| Crystal | Symmetry | Functional | Result |
|---|---|---|---|
| NaScW2O8 | P2/c | DFT (r2SCAN) | energy offset between the first and second valence bands 0.00 eV |
| C3H11NO7P2Zn | P-1 | r²SCAN+rVV10 | minimum hydrogen–oxygen bond distance d_min 0.99 Å; minimum nitrogen–hydrogen bond distance d_min 1.05 Å; minimum hydrogen–carbon bond distance d_min 1.09 Å; minimum phosphorus–oxygen bond distance d_min 1.51 Å; minimum zinc–oxygen bond distance d_min 1.91 Å |
| bismuth indium sulfide Bi3In4S10 | P-1 | DFT (r2SCAN) | ΔH_f -0.61 eV/atom |
| HfTi3Zn8 intermetallic | P3m1 | DFT (r2SCAN) | magnetization M 0.43 μ_B/atom |
| Ca2Rh5GaSi2 | P4/mbm | DFT (r2SCAN) | main component V_zz of the EFG tensor at Ca 3.25 ×10²¹ V/m²; asymmetry parameter of the electric field gradient at Ca 0.95; Ca quadrupolar coupling magnitude 3.20 MHz; maximum calcium nuclear quadrupole resonance (NQR) frequency 0.621 MHz; main component V_zz of the EFG tensor at Ga 5.36 ×10²¹ V/m²; asymmetry parameter of the electric field gradient at Ga 0.00 |
| Na2Ga2GeS6 | Fdd2 | r²SCAN shifted to the HSE06 gap | energy at which direct absorption first reaches 1 per micrometre 4.02 eV; calculated onset energy in excess of the band gap E_g 0.15 eV; energy at which direct absorption first reaches 10 per micrometre 4.20 eV; 589 nm absorption coefficient due to k-conserving transitions 0.00 per μm; ideal solar cell efficiency for a 0.5 μm thick absorber with direct absorption only 0.0 % |
| PuSe2Br2 | P-1 | r²SCAN+rVV10 shifted to the HSE06 gap | calculated onset energy in excess of the band gap E_g 0.15 eV; energy at which direct absorption first reaches 10 per micrometre 1.35 eV; 589 nm absorption coefficient due to k-conserving transitions 14 per μm; ideal solar cell efficiency for a 0.5 μm thick absorber with direct absorption only 26.3 % |
| C10H18CuN4O14P4 | P-1 | r²SCAN+rVV10 | N 2p PDOS per atom integrated over occupied states 3.3; centroid of the occupied N 2p PDOS (E_VBM = 0) -6.13 eV; H 1s PDOS per atom integrated over occupied states 0.5; centroid of the occupied H 1s PDOS (E_VBM = 0) -6.88 eV; Cu 3d PDOS per atom integrated over occupied states 9.2; centroid of the occupied Cu 3d PDOS (E_VBM = 0) -1.86 eV |